DFT-PBEsol run on Ti3GeO8 (C2) (remark: doubtful) finished: effective mass of electrons = 1.33 m_0
DFT-PBEsol run on ordered Sn₀.₅GeSi₁.₅N₄ (Pm), at a pressure of 15 GPa finished: effective mass of electrons = 0.42 m_0
DFT-PBE run on ScYAl₂O₆ (P3m1) finished: effective mass of electrons = 0.43 m_0
DFT-r2SCAN run on ordered Sc₀.₅Al₀.₅N (R-3m), +1% [11-20] uniaxial strain (remark: doubtful) finished: effective mass of electrons = 0.39 m_0
PBE+D3(BJ) run on CuAu-ordered GaAs₀.₅P₀.₅, (001) plane strained biaxially by -3% finished: effective mass of electrons = 0.35 m_0
DFT (LDA) run on ZnO (F-43m), +3% equibiaxial strain in (111), other strain components zero finished: effective mass of electrons = 0.10 m_0; vs experiment: unstrained ZnO (P63mc): electron mass = 0.26 m_e
DFT-PBE run on ordered Sn₀.₂Ge₀.₁Si₀.₇ (Cm), +2% equibiaxial strain in (010), other strain components zero (remark: doubtful: the gap is so narrow that the bands may be inverted) finished: effective mass of electrons = 0.27 m_0
DFT-PBE run on 14H-SiC (P3m1), +3% biaxial strain in the (0001) plane, other dimensions held (remark: doubtful: the result may have an error that comes from the set-up or the analysis) finished: effective mass of electrons = 0.46 m_0; vs experiment: unstrained SiC (α, wurtzite, P63mc): electron mass = 0.6 m_e
DFT-PBEsol run on NbBiO₄ (Cmmm) finished: effective mass of electrons = 0.53 m_0
DFT-r2SCAN run on ZrSi₂C₃ (I-4m2) finished: effective mass of electrons = 0.29 m_0
r2SCAN+rVV10 run on Bi2FeAlO6 (Pmm2), +2% biaxial strain in the (001) plane (remark: not the ground state; doubtful) finished: effective mass of electrons = 2.77 m_0
DFT-PBE run on Y₂C₂N₄O (C2/c), (001) plane strained biaxially by +0.5% (remark: doubtful) finished: effective mass of electrons = 1.74 m_0